DFT results

We ran HSE on Y4CoCr3O12 [P-1] and found that its calculated minimum direct energy gap is 3.26 eV.